Simulation summary

Zr4PtGa (I422) by DFT (PBEsol) (remark: without LO-TO splitting) => highest zone-center phonon 244 cm⁻¹
monoclinic Mg2Sn2P3As (C2), (001) in-plane biaxial strain of +2.25% by DFT (r2SCAN) => volume 26.3 Å³ per atom
rhombohedral Re4S4TeSe3 (R3m) by MACE-MPA-0 (machine-learned potential) => shear modulus (Hill average) 47.96 GPa, Young's modulus (Hill average) 123.8 GPa, highest zone-centre vibration of the computed cell 447.8 cm⁻¹, energy of mixing from ReSTe and ReSSe in the F-43m structure 1.69 meV/atom, Poisson's ratio (Hill average) 0.290, longitudinal speed of sound in a polycrystal 4.353 km/s
NbW (P4/nmm) by hybrid DFT (HSE06) => density of states within about 0.2 eV of the Fermi level 0.501 states/eV per atom, mean Fermi velocity 8.787 10⁵ m/s
tetragonal Mo2AlSb3 (P-4m2) by HISS => theoretical band gap 0.00 eV
tetragonal SrHg3Ga (I4mm) by SG4 => density of states within about 0.2 eV of the Fermi level 0.419 states/eV per atom
tetragonal Pd2Ni4ZnCd5 (I4/mmm), at 6 GPa by hybrid DFT (HSE06) => volume 14.5 Å³ per atom
cubic FeCoAl2 (Fm-3m), at 15 GPa by PET-OMAD-S (machine-learned potential) => shear modulus (Hill average) 144.7 GPa, Young's modulus (Hill average) 363.9 GPa, elastic constant C11 387.6 GPa, elastic constant C12 181.5 GPa, elastic constant C44 181.6 GPa, Poisson's ratio (Hill average) 0.258